Simulation summary

We ran HSE06 on Cu2MgS2 [P-3m1] and found that its magnetic moment per atom is 0.0 μB/atom.
We ran r2SCAN on La2ThFeSb6 [C2] and found that its magnetic moment per atom is 0.0 μB/atom.
We ran r2SCAN on Nb5Re4Ir9Pd2 [P4/mmm] and found that its magnetic moment per atom is 0.0 μB/atom.
We ran r2SCAN on Hf2Pd2In [P4/mbm] and found that its magnetic moment per atom is 0.0 μB/atom.
When GdYAl4 [F-43m] is calculated with r2SCAN, the magnetic moment per atom is 1.3 μB/atom.
When MgZr2Cu3 [P-3m1] is calculated with PBE, the magnetic moment per atom is 0.0 μB/atom.
When TiTa4N5 [R-3m] is calculated with r2SCAN (remark: the magnetic order is undecided), the magnetic moment per atom is 0.1 μB/atom.
We ran PBE on Sr3InO [Pm-3m] and found that its magnetic moment per atom is 0.0 μB/atom.